* RuCu<sub>3</sub>Zn<sub>4</sub> in #123, Ag substitutional on Zn (AgZn), 1 in 16: OFR2 (remark: doubtful: it includes the strain energy of another functional's geometry) substitution energy 0.63 eV
* sillimanite (Al<sub>2</sub>SiO<sub>5</sub>), Pt substitutional on Al (PtAl) (6-fold site), 1 in 8: DFT (r2SCAN) substitution energy 8.65 eV
* alpha-magnesium sesquicarbide, Re substitutional on Mg (ReMg), 1 in 16: AM05 (remark: doubtful: it includes the strain energy of another functional's geometry) substitution energy 4.07 eV
* silver aluminum sulfide in #156, Hf substitutional on Ag (HfAg), 1 in 9: DFT (r2SCAN) (remark: doubtful: it includes the strain energy of another functional's geometry) substitution energy 0.68 eV
* MgCd<sub>7</sub>SSe<sub>7</sub> in #156, Al substitutional on Cd (AlCd) (site 6 of 7), 1 in 21: optPBE-vdW (remark: doubtful: it includes the strain energy of another functional's geometry) substitution energy -0.07 eV
* Ta<sub>2</sub>V<sub>3</sub>Co in #166, Ti substitutional on vanadium (Ti<sub>V</sub>), 1 in 12: DFT (PBEsol) substitution energy 0.18 eV
* V<sub>2</sub>Mn<sub>3</sub>CoSi<sub>2</sub> in #160, Pt substitutional on Co (Pt<sub>Co</sub>), 1 in 4: r2SCAN+rVV10 substitution energy 0.38 eV
* Fe2CoGa in P4/mmm, Sn substituting for Ga, 1 in 8: DFT (r2SCAN) substitution energy 1.20 eV
* Au<sub>5</sub>Ag<sub>5</sub>Sn<sub>2</sub> in #12, In substitutional on Sn (InSn), 1 in 6: DFT (PBEsol) substitution energy -0.17 eV
* GeSb3Se6 in P1, In substituting for Sb (site 2 of 3), 1 in 9: r2SCAN+D3(BJ) (remark: doubtful: the cells may differ in a second way, such as a distortion that only some of them made, so their differences needn't come from the stated change) substitution energy -0.73 eV
* rock salt indium arsenide, Ag substitutional on In (AgIn), 1 in 16: r2SCAN+rVV10 (remark: doubtful) substitution energy 0.92 eV
* B2 NiMn, Rh substitutional on Ni (RhNi), 1 in 16: MACE-MPA-0 (machine-learned potential) substitution energy -0.22 eV